Calculated properties

formula; theory; remark; substitutional Al energy relative to the most stable Al site there [eV]; relative energy of the substitutional Al–vacancy pair on Cu sites, referenced to the most stable Al state there [eV]
Al diffusion along the Σ7 (111) twist grain boundary in fcc Cu; DFT-PBEsol; the same calculation in r2SCAN missed its lab check; 0.00; 0.55